PET-MAD-S 1.6+D3(BJ) (machine-learned potential) gives RuSn intermetallic (space group Pm$\bar{3}$m, No. 221) a mean atomic volume of 16.2 A^3/atom.

PET-OMat-S (machine-learned potential) gives VNi intermetallic (space group P4/mmm, No. 123) a mean atomic volume of 11.9 A^3/atom.

r2SCAN predicts that TiCu$_{2}$Al intermetallic (space group P6$_{3}$/mmc, No. 194) has a lattice parameter a of 4.107 angstrom, a cell parameter along the c axis of 7.587 angstrom, a crystal density of 6.050 g/cm³, an average nearest-neighbor distance ⟨d$_{NN}$⟩ of 2.482 angstrom and a smallest interatomic separation of 2.447 angstrom.

r2SCAN+D3(BJ)-ATM gives a (110) slab of Ba$_{3}$Mg$_{4}$La intermetallic (space group P4/mmm, No. 123) (8.8 Å thick) a density of electronic states g(E) within roughly 0.2 eV on either side of the Fermi level of 1.226 states/eV per atom.

MS-PBEl gives Ti$_{6}$Si$_{2}$C (space group P$\bar{6}$2m, No. 189) a density of electronic states g(E) within roughly 0.4 eV on either side of the Fermi level of 0.495 states/eV per atom and a mixing enthalpy with respect to P$\bar{6}$2m Ti$_{2}$Si and P$\bar{6}$2m Ti$_{2}$C of -75.77 meV atom⁻¹.

PBEsol+DMFT predicts that zirconium iron silicide (ZrFe$_{4}$Si$_{2}$) (space group P4$_{2}$/mnm, No. 136) has a largest screened d-shell local moment in the paramagnetic phase of 0.937 μB, a maximum equal-time d-shell moment of 1.988 μB and a quasi-particle mass in units of the bare band mass of 2.272.

mTASK gives neutral antisite Te on the Pb sublattice (site 1 of 5) in Pb$_{5}$CdSe$_{3}$Te$_{3}$ (space group Pmm2, No. 25) (periodic cell with 24 atoms) (remark: doubtful) a M$_{tot}$ per cell of 0.002 μB.

PBEsol predicts that tantalum titanium carbide (TaTi$_{3}$C$_{4}$) (space group Cmmm, No. 65) has a density of electronic states g(E) within roughly 0.4 eV on either side of the Fermi level of 0.235 states/eV per atom.

LDA predicts that a neutral missing Se atom (site 2 of 2) in La$_{4}$Cu$_{4}$O$_{4}$SSe$_{3}$ (space group P4mm, No. 99) (32 atoms per supercell, pure elements as reference) (remark: doubtful: it includes the strain energy of another functional's geometry) has an E$_{f}$ of 3.10 eV.

HSE06 gives a (100) slab of cesium copper gold iodide (Cs$_{2}$CuAuI$_{6}$) (space group I4/mmm, No. 139) (16.1 Å thick) a calculated bandgap energy of 1.60 eV.

r2SCAN gives Ge$_{2}$Bi$_{2}$Se$_{5}$ (space group Cm, No. 8) an average electron effective mass of 0.17 m₀.

LDA gives Cs4Pb4I3Cl9 (space group Pm) (remark: doubtful: it includes the strain energy of another functional's geometry) a mixing enthalpy with respect to Pnma CsPbI$_{3}$ and Pnma CsPbCl$_{3}$ of 18.57 meV atom⁻¹.